First-principles data

Task: estimate the HSE result for an H at an O vacancy site in amorphous In W oxide with In and W in the atomic ratio 14:1 (Fermi level at the conduction band minimum, against ½O2 and ½H2) (remark: a learned potential made the glass; not checked against measurements; single trapped electrons weren't searched, and may be lower in hybrids).
Answer: σ of the defect formation energy E^f over all sampled sites for q = +1 0.37 eV

Task: estimate the PBEsol ΔSCF on r2SCAN+rVV10 geometries result for a C atom (in C6H17HfN3; bonded to 2 H and N, and to N of the surface) of reacted Hf(NMe2)4 (split into C6H17HfN3 (on N and Si), H (on N) and C2H6N (on Si)) on bare β-Si<sub>3</sub>N<sub>4</sub> (10-10) surface (coverage 0.76 per nm²) (remark: not checked against measurements; other products may be lower).
Answer: C 1s CLS referenced to C bonded to 3 H and N in free Hf(NMe2)4, average of 8 like atoms 1.39 eV

Task: estimate the RPBE on r2SCAN geometries result for the recoil ejection of SiF from the surface of bare p(2×2) buckled-dimer (100) surface of silicon modified by adding 1.7 HF per square nanometer (kick along the outward normal to the group SiF as a whole, which has 3 Si-Si bonds to the surface and whose Si lies 1.50 Å below the highest atom, 1.18 nm² cell at 0 K) (remark: the same calculation in r2SCAN missed its lab check on differences between elements' cohesive energies).
Answer: frozen-fragment dissociation energy for loss of neutral SiF 5.52 eV

Q: What does HSE06 on r2SCAN geometries give for an O atom (bonded to 1 In and 2 Ga; 2.84 Å from the defect) at an O vacancy holding two H (charge +2; as one H on metal and a hydroxyl; the missing O was bonded to 4 In; nearest metals In at 2.1 Å, In at 2.3 Å, In at 2.3 Å, In at 2.6 Å and Ga at 3.5 Å) in amorphous In-Ga-Zn-O (In:Ga:Zn = 3:1:2) (remark: such values missed their lab check; a learned potential made the glass)?
A: The C_Q(¹⁷O) is 5.17 MHz.

Q: What does r2SCAN with semicore states give for an O atom (bonded to 3 Ga at 1.90 to 2.10 Å) in amorphous In-Ga oxide (In:Ga = 1:5) (defect-free, quenched sample 5) (remark: such values missed their lab check; a learned potential made the glass)?
A: The C_Q(¹⁷O) is -3.34 MHz.

Task: estimate the HSE result for a near-interface O vacancy with 2 N substituting for 2 adjacent O in model 2 of a-SiO<sub>2</sub> on a-InGaZnO<sub>4</sub> (3.2 Å into the amorphous InGaZnO4 from interface 1) (remark: one site in one model; involves a charge at which two N have bonded as N2 or its anion; the defect moves or rebonds away from this site).
Answer: net spin moment of the cell at charge +6 0.00 Bohr magnetons

Q: What does GGA-PBEsol give for anti-site disordering in Ru<sub>2</sub>Al<sub>3</sub> [I4/mmm] (long-range order parameter 0.75, where 1 is ordered and 0 random, begun with parallel moments) (remark: relaxed without spin)?
A: The r.m.s. atomic displacement √⟨u²⟩ relative to the lattice sites is 0.18 Å and the maximum principal strain relative to the perfect crystal at equal volume, in any cell, ±2 percentage points is 2.4 %.

Task: estimate the r²SCAN result for O interstitial in an amorphous In-Ga mixed oxide (In:Ga = 3:1 by moles of metal) (at a site where it rests at charge 0 as a peroxide ion, with O bonded to Ga at 2.04 Å, In at 2.14 Å, and O bonded to In at 2.16 Å, In at 2.32 Å, In at 2.40 Å) (remark: a learned potential made the glass; not checked against measurements, and a related check on crystals missed; the RPA puts such levels lower in energy; one site in one model; includes a lasting rearrangement of the glass).
Answer: (0/2-) level's depth below the conduction band minimum 0.46 eV

Q: What does r²SCAN give for an O atom (bonded to 1 Ga and 3 Zn; 3.51 Å from the defect) at interstitial H (charge +1; as a hydroxyl; nearest metals Ga at 2.4 Å, Zn at 2.5 Å, Ga at 2.6 Å, Ga at 3.0 Å and Ga at 3.1 Å) in amorphous Ga-Zn oxide (Ga:Zn = 2:1) (remark: such values missed their lab check; a learned potential made the glass; the sign means little, as η is near 1)?
A: The C_Q(¹⁷O) is 2.90 MHz and the electric field gradient asymmetry parameter is 0.93.

Task: estimate the binary-encounter-Bethe (BEB) theory on G0W0 levels//ωB97X-D3(BJ) result for gaseous ZnCl(OSiH3) (name: chloro(siloxo)zinc) (remark: not checked against measurements).
Answer: total electron ionization cross section at 12 eV 0.102 Å², total electron ionization cross section at 15 eV 1.41 Å², total electron ionization cross section at 20 eV 3.96 Å², total electron ionization cross section at 30 eV 7.57 Å², total electron ionization cross section at 50 eV 10.6 Å² and total electron ionization cross section at 70 eV 11.4 Å²

Q: What does rev-vdW-DF2 give for Zr in place of one Si atom in the top plane of the Si-terminated MnP-type RhSi(011) surface (axes b < a < c) (remark: this method missed its lab check on pure metals)?
A: The formation energy of substitutional Zr on the Si site (referenced to the elemental solids) is 0.31 eV.

Task: estimate the ωB97X-D3(BJ) result for the gas-phase protolysis BCl(OH)2 + H2O → B(OH)3 + HCl.
Answer: reacting B-Cl bond length in reactant 1 1.79 Å, Mayer bond order of the reacting B-Cl bond in the first reactant 1.18, B Hirshfeld charge (first reactant) 0.27 e, r(H-O) for the reacting bond of reactant 2 0.96 Å and Mayer bond order in reactant 2 of the H–O bond involved in the reaction 1.00

Task: estimate the GGA-PBEsol result for an atomic H adsorbate on the (111)-oriented surface of Ir [Fm-3m] (unreconstructed, with the B step (close-packed, with a triangular microfacet), on the vicinal (332) surface with terraces 12.5 Å wide, one H per 8.1 Å of step, with H in the terrace's middle, in an hcp hollow, bonded to 3 Ir of the terrace).
Answer: perpendicular distance d<sub>⊥</sub> above the bulk-terminated terrace 0.97 Å and shortest H-Ir interatomic distance 1.88 Å

Task: estimate the optB88-vdW//rev-vdW-DF2 result for the reaction Al(CH<sub>3</sub>)<sub>3</sub>Cl* + TiCl<sub>3</sub>* → Al(CH<sub>3</sub>)<sub>2</sub>Cl* + Ti(CH<sub>3</sub>)Cl<sub>3</sub>* on the Al-terminated Al<sub>3</sub>Ti(110) surface (remark: the same calculation in rev-vdW-DF2 missed its lab check; the path's real top is probably higher; only an estimate, as no saddle converged; the top lies below the separated reactants or products).
Answer: barrier height from the separately adsorbed reactants -0.04 eV

Q: What does ωB97M-V//ωB97X-D3(BJ) give for gaseous Ru(CH3CH(CH3)O)Cl3?
A: The singlet–triplet gap (E<sub>T</sub> − E<sub>S</sub>) is 29.7 kJ mol⁻¹.

Q: What does HSE give for a tungsten dopant on a titanium site in antiferrodistortive SrTiO<sub>3</sub> (net spin 0 μB at charge +2 and 1 μB at charge +1) (remark: depends on the cell's size; may include a distortion of the host itself; such values missed their lab check)?
A: The ΔE<sub>rel</sub> at q = +2, initial geometry q = +1 is 0.84 eV, the Huang–Rhys factor on the q = +2 potential energy surface, starting from the q = +1 structure is 15, the effective phonon energy ħΩ in charge state +2, along the +2/+1 configuration coordinate is 44 meV, the effective phonon energy ħΩ in charge state +1, along the +2/+1 configuration coordinate is 38 meV and the emission FWHM at 0 K for hole capture in charge state +1 is 0.55 eV.